At the rev-vdW-DF2 level, an ordered monolayer of the thiol C6HF5S (R-SH → RS* + ½ H2, R = pentafluorophenyl) on bare Ni(111) surface (surface density 2.75 molecules per nm², 1 in each cell) (remark: not checked against measurements; a lower structure may have been missed) shows an energy change per molecule on reaction of the gas with the uncoated surface (negative if energy is released) of -1.92 eV and a reaction energy per unit area relative to the uncoated surface and gas-phase molecules (negative = favorable) of -5.3 eV/nm². At the optB88-vdW on rev-vdW-DF2 geometries level, an ordered monolayer of the carboxylic acid C12H22O2 (R-COOH → RCOO* + ½ H2, R = undec-10-enyl) on bare Rh(111) surface (surface density 4.6 molecules per nm², 2 in each cell) (remark: not checked against measurements) shows an energy change per molecule on reaction of the gas with the uncoated surface (negative if energy is released) of -2.14 eV.